Computed values

formula & system & theory & remark & quadrupole coupling C_Q of ¹⁷O [MHz] \\
\hline
a-InGaZnO$_{4}$ at a low density of 4.75 g/cm³ & O atom (bonded to 1 In, 1 Ga and 1 Zn; 2.85 Å from the defect) at an O vacancy holding one H (charge -1; as H on metal; the missing O was bonded to 1 In, 1 Ga and 1 Zn; nearest metals In at 1.7 Å, Zn at 1.8 Å, Ga at 2.3 Å, In at 3.7 Å and In at 4.2 Å) & HSE06 on r²SCAN geometries & such values missed their lab check; a learned potential made the glass; metals trap two of the electrons, and in HSE06 such forms are almost never as stable as charge +1 & 4.15 \\